Computed values

Calculations on Mo2Se3Te in Pmm2, no. 25 (-2.25% biaxial strain parallel to (010), zero out-of-plane strain) with PBE+D3(BJ) (remark: doubtful) yield an electron effective mass of 0.66 m_0.

Calculations on LiAuCuTl in F-43m, no. 216 with PET-OMat-S (machine-learned potential) yield a Hill-averaged shear modulus G_H of 17.19 GPa, an E_VRH of 47.39 GPa, a c11 of 72.37 GPa, a c12 of 61.36 GPa, a c44 of 35.05 GPa and a ν (Hill average) of 0.379.

With GGA-PBEsol, we obtain for InGaNSb in R3m, no. 160 (ε_biax = +2% in the (0001) plane) an average DOS within approximately ±0.2 eV of the Fermi level of 0.183 states/eV per atom and an average in-plane normal stress (+ tensile, − compressive) of 2.603 GPa.

Calculations on CdSe in P63/mmc, no. 194 with GGA-PBEsol yield a Hill-averaged shear modulus G_H of 13.23 GPa, an E_VRH of 37.36 GPa and a total energy per atom referenced to the zinc-blende (B3) structure of 122.5 meV atom⁻¹. In the lab, CdSe (P63mc) shows a shear modulus of 15.3 GPa and a Young's modulus of 50 GPa.

With PET-OMAD-S (machine-learned potential), we obtain for Ti3Nb3Al2C4 in P-3m1, no. 164 (ε_biax = -1% in the (0001) plane) an atomic volume of 12.7 Å³ per atom.

Calculations on Ta3Nb2C5 in Cm with r²SCAN yield an average DOS within approximately ±0.2 eV of the Fermi level of 0.766 states/eV per atom.

With GGA-PBE, we obtain for SnGe2SiO8 in Cmmm, no. 65 an orientationally averaged effective hole mass (harmonic average) of 1.456 m_0.

With PET-MAD-S 1.6 (machine-learned potential), we obtain for cubic BaTiO3 in Pm-3m a B_0 of 169 GPa. As measured, it has a bulk modulus of 200 GPa (cubic perovskite).

Calculations on Fe5Co4Pt2Ni3 in P4mm with GGA-PBE yield a computed E_gap of 0.00 eV.

With GGA-PBEsol, we obtain for CoPt2Cu2 in R3m (-3% uniaxial strain along [11-20]) a c-axis lattice parameter of 31.82 Å, a volumetric mass density of 14.98 g/cc, an average nearest-neighbor distance ⟨d_NN⟩ of 2.544 Å, a minimum first-shell coordination distance d_min of Pt of 2.585 Å, a first-shell Pt bond distance (max.) of 2.665 Å and an average strain perpendicular to the loading direction of 0.908 %.

Calculations on TaSbO5 in P1, no. 1 (P1-ordered, unlike-pair fraction 67%) with WC (remark: doubtful: it includes the strain energy of another functional's geometry) yield a ΔE_f of -1.96 eV per atom.

With GGA-PBEsol, we obtain for TaVO5 in I4mm, no. 107 (remark: doubtful: the gap is so narrow that the bands may be crossed or inverted) a computed E_gap of 0.10 eV.